(0 0 1) cubic Ag surface (space group Fm$\bar{3}$m), 12.4-Å-thick slab by DFT-PBE -> surface formation energy 0.81 J m-2; vs measured: Ag (Fm-3m): mean surface energy 1.14 J/m² (crystal-vapor)
(1 1 0) chalcopyrite CuInSe$_2$ surface, 8.2-Å-thick slab by DFT-PBE (remark: doubtful: it includes the strain energy of another functional's geometry) -> surface formation energy 0.40 J m-2
(0 0 1) fcc Al surface, 8.1-Å-thick slab by DFT (LDA) (remark: doubtful: it includes the strain energy of another functional's geometry) -> surface formation energy 1.19 J m-2; vs measured: Al (Fm-3m): mean surface energy 0.98 J/m² (crystal-vapor)
(11$\bar{2}$0) rhombohedral AsSbSnZn surface (space group R3m), 10.6-Å-thick slab by r2SCAN+SOC (remark: doubtful: it includes the strain energy of another functional's geometry) -> surface formation energy 0.54 J m-2
(10$\bar{1}$0) trigonal N$_3$NbZr$_2$ surface (space group P$\bar{3}$m1), 8.3-Å-thick slab by DFT-PBEsol -> surface formation energy 2.72 J m-2
(0 0 1) monoclinic LaLuO$_3$ surface (space group P2$_1$/m), 13.3-Å-thick slab by DFT (r2SCAN) -> surface formation energy 1.85 J m-2
MgZnS2 (space group R3m), (11-20) surface, 5.8 Å film by DFT-PBEsol -> surface formation energy 0.59 J m-2
(0001) trigonal AlMoSi surface (space group P3$_2$12), 11.0-Å-thick slab by DFT (r2SCAN) (remark: doubtful: it includes the strain energy of another functional's geometry) -> surface formation energy 2.19 J m-2